Calculated properties

| Formula | Symmetry | Method | Remark | Result |
|---|---|---|---|---|
| ZrSi2/InP (110) contact | - | r²SCAN with HSE06 band edges | this method failed a lab check: a barrier's change between two contacts on one III–V crystal; this method failed a lab check: a barrier's change between two nitrides or other such compounds on Si or Ge | electron Schottky barrier -0.147 eV; hole Schottky barrier 1.48 eV |
| SnCu2Te3(112) surface | Imm2 | r²SCAN+rVV10 | - | surface energy 0.5 J/m^2 |
| Co(0001) on ZnAl2O4(001) (spinel structure) | - | r²SCAN+rVV10 | - | interface spacing 2.21 Å |
| Rh2PrSi2(103) surface | I4/mmm | r2SCAN | - | surface energy 1.5 J/m^2 |